Calculated properties

orthorhombic Ba<sub>6</sub>MgIrZn (Immm, no. 71), spin-paired calculation by r2SCAN → ΔE<sub>f</sub> -0.1 eV/atom